Simulation summary

Al3NiRu2 in Cmmm by DFT (r2SCAN) -> real part of the relative permittivity at 633 nm -1.1, absorptive part ε_2 of the complex permittivity for 633 nm light 14
AsIn2Ni8 in P4/mmm by DFT (r2SCAN) -> real part of the relative permittivity at 633 nm -11, absorptive part ε_2 of the complex permittivity for 633 nm light 17